DFT results

Crystal & Space group & System & Method & Calculated largest gap near E$_F$ [eV] & Calculated HOMO-LUMO energy gap ΔE$_{HL}$ [eV] \\
\hline
AgAlO$_4$Si & I$\bar{4}$ & Sn$_{\mathrm{Al}}$, 1-in-5 replacement & DFT-PBEsol & 1.231 & 0.000 \\